Calculated properties

compound & space group & case & theory & remark & result \\
\hline
HfO₈Ti₃ & Cm & Nb_{Ti} (11-fold site), Nb doping level: 16.7% & r2SCANh & doubtful & net spin moment of the cell 0.250 μB; largest spin moment on one atom 0.197 μB \\
Ag₃Cu₃Sn₂ & Pm & Ni_{Ag} (site 2 of 3), Ni doping level: 8.33% & GGA-PBEsol & - & lattice constant a 4.890 Å; lattice constant b 4.412 Å; lattice constant c 5.888 Å; mean distance from the doped site to its 12 nearest neighbours 2.818 Å; change in volume per atom -1.496 % \\
CuInF4 & Cmmm & - & r²SCAN & doubtful & density of states within about 0.4 eV of the Fermi level 0.213 states/eV per atom; spin polarisation near the Fermi level -66.59 % \\
Cd₂HgS₅Zn₂ & Cm & Te_{S} (site 2 of 5), on 1 of 15 sublattice sites & HSE06@PBE & - & calculated widest gap near the Fermi level 1.561 eV; calculated gap between filled and empty levels 1.561 eV \\
CdHgSe₄Zn₂ & Pm & - & Stillinger-Weber (force field) & - & volume 25 Å³ per atom \\
Fe₅Ni₄Pt₃ & Pm & - & DFT-LDA & - & calculated band gap 0.0 eV \\
Na₄S₅Se & Cm & - & r²SCAN & - & calculated band gap 1.3 eV \\
KNiO₉P₃ & R3 & V_{O}⁰ (site 3 of 3), periodic cell with 28 atoms & PBE+U & - & net spin moment of the cell 4 μB; largest spin moment on one atom 1.764 μB \\